r²SCAN+rVV10 run on hydroxylated monoclinic HfO2(-111), with 2.3 terminal OH and 2.3 bridging OH per nm², band of the O-H stretch of hydrogen-bonded OH bonded to two Hf (one mode per cell) at the reacting site after the step O-H* + HfCl4 → O-HfCl3* + HCl, 1.3 nm² cell (remark: such values missed their lab check in r2SCAN+rVV10; the product may have lower forms) finished: harmonic wavenumber = 3057 cm-1, harmonic wavenumber with D in place of H = 2230 cm-1
PBE0-D3(BJ)//ωB97X-D3(BJ) run on gaseous GeHI, name: iodogermylene (remark: not checked against measurements; probably a little low, as the bonds to iodine come out too short) finished: vertical electron affinity = 1.39 eV, anion vertical detachment energy = 1.64 eV
r²SCAN+rVV10 run on amorphous SiO2 with 4.1 OH per nm², inhibitor layer of chlorotrimethylsilane (bound by SiMe3Cl + H* → SiC3H9* + HCl), 1.45 nm² cell (remark: this method missed its lab check on layers' densities and losses; one patch of a glass that a learned potential made; the slab has a lower form; this layer may not form) finished: saturation coverage (until sites run out or further molecules gain over 0.5 eV less than the first) = 2.8 molecules per nm²
r2SCAN run on InGaZnO4 [P2/m], vacancy of Ga next to a vacancy of O, with its cations ordered, on the O site with 2 Ga + 2 Zn neighbours at a mean 2.03 Å, net spin 1 μB at charge +2 and 2 μB at charge +1, in a metastable form at charge +1 (remark: one charge is never the lowest (negative U); a lower electronic state was found; one charge would lose its carrier to a band) finished: mass-weighted displacement ΔQ between the charge states (+2/+1) = 4.03 amu^½ Å, largest displacement of an atom between the charge states (+2/+1) = 0.29 Å
r²SCAN+rVV10 run on dangling bond on a silicon atom with two Si and one O nearest neighbors, in the vicinity of the Al2O3/Si(001) interface, 0.6 Å into the Si from interface 1, the upper (001) face of Si against Al2O3, total charge 0, reaction: Si-H + HF → Si-F + H2 (remark: one path at one site in one model; not checked against measurements) finished: energy of the initial state relative to the neutral passivated site alone and HF in the gas = -0.75 eV, energy of the transition state relative to the neutral passivated site alone and HF in the gas = 0.89 eV, energy of the final state relative to the neutral passivated site alone and HF in the gas = -0.55 eV, reaction energy from separated reactants to separated products = -1.20 eV
harmonic transition-state theory on r²SCAN+rVV10//rev-vdW-DF2 run on reaction Ir(EtCp)(chd)* → Ir(chd)* + (EtCp)* on Ir(111), chd: 1,3-cyclohexadiene (remark: the same calculation in rev-vdW-DF2 missed its lab check on barriers; DFT didn't follow the whole path; the saddle is mainly another motion than the bond's breaking) finished: log10 of the forward rate constant in s⁻¹ (200 °C) = 9.8, log10 of the forward rate constant in s⁻¹ (300 °C) = 10.3, log10 of the forward rate constant in s⁻¹ (400 °C) = 10.7, log10 of the backward rate constant in s⁻¹ (300 °C, per site at unit coverages) = -17.2, log10 of the reaction probability per collision from the gas (300 °C) = 0.0
r²SCAN+rVV10 run on atomic O adsorbed on bare monoclinic ZrO2(-111), coverage 0.75 per nm² finished: deformation energy of the surface = 0.52 eV, interaction energy of the deformed adsorbate and surface = -3.28 eV, nonlocal dispersion term of the adsorption energy = -0.10 eV, zero-point energy change on adsorption = 0.08 eV, highest harmonic wavenumber of the adsorbate = 915 cm-1
HISS run on peroxide defect (q = +2) formed by hole self-trapping in amorphous Ga-Zn oxide with Ga:Zn = 1:5, average for sites at the top of the valence band, Fermi energy at the bottom of the conduction band, relative to the film without the defect (remark: a learned potential made the glass; not checked against measurements, and a related check on crystals missed) finished: formation energy (charge +2) = 4.79 eV